Computed values

CuLiCl4 [P2_1/c]
functional: r²SCAN+rVV10
enthalpy of formation: -1.10 eV per atom

RbCeC2O6 [C2/c]
functional: r²SCAN+U
enthalpy of formation: -2.39 eV per atom

C18H12Br2MnN6 [P-1]
functional: r²SCAN+rVV10
enthalpy of formation: -0.06 eV per atom

Al2Ag6Y [P4/mmm]
functional: r²SCAN
enthalpy of formation: -0.17 eV per atom

In8Mg [I4/mmm]
functional: r²SCAN
enthalpy of formation: -0.03 eV per atom

InLaBr4 [R-3m]
functional: r²SCAN+rVV10
enthalpy of formation: -1.70 eV per atom

Zn2Ni4Y3 [Amm2]
functional: r²SCAN
enthalpy of formation: -0.37 eV per atom

RhCaBa2O6 [Fm-3m]
functional: r²SCAN
enthalpy of formation: -2.26 eV per atom

Ba2Au5Al5 [Amm2]
functional: r²SCAN
enthalpy of formation: -0.69 eV per atom

Zn2Rh4MnTi [P4/mmm]
functional: r²SCAN
enthalpy of formation: -0.67 eV per atom

AuNiSr2N [P4/mmm]
functional: r²SCAN
enthalpy of formation: -0.68 eV per atom

IrNiZr2 [Amm2]
functional: r²SCAN
enthalpy of formation: -0.71 eV per atom